First-principles data

Within DFT-r2SCAN, 90° Shockley partial dislocation with an Si interstitial in cubic Si (Fd-3m) (Burgers vector 1/6⟨112⟩, line along ⟨110⟩, glide plane (111), core structure: glide set, with the double-period reconstruction, one defect per 15.4 Å of line) (remark: this method missed its lab check) is found to have a binding energy to the dislocation (positive = attractive) for a mid-gap Fermi level, charge state 0 at the core and +2 in the bulk of 2.04 eV, an Eb to the dislocation (q = +1, Eb > 0 attractive) of 2.00 eV, an Eb to the dislocation (q = 0, Eb > 0 attractive) of 2.16 eV and an Eb to the dislocation (q = -1, Eb > 0 attractive) of 2.45 eV.